Simulation summary

formula; symmetry; system; functional; remark; result
Tl-Ga-Bi compound TlGaBi2; P4/mmm, tetragonal; -; WC; doubtful: the k-mesh, or the interpolation on it, may be too coarse; "DOS within ~0.2 eV of EF 0.474 states/eV per atom; average vF 7.052 10⁵ m/s"
LaRh2Ge2; I4/mmm; on the lattice of LaNi2Ge2; DFT-LDA; -; DOS within ~0.2 eV of EF 0.650 states/eV per atom
Ni-Cu-Zn compound NiCu2Zn; P4/mmm, tetragonal; -; RPBE; -; "DOS within ~0.2 eV of EF 0.307 states/eV per atom; average vF 5.966 10⁵ m/s"
Cr-Mn-Ga-Sn compound Cr3MnGaSn; P4mm, tetragonal; -; r2SCAN meta-GGA; -; DOS within ~0.2 eV of EF 0.794 states/eV per atom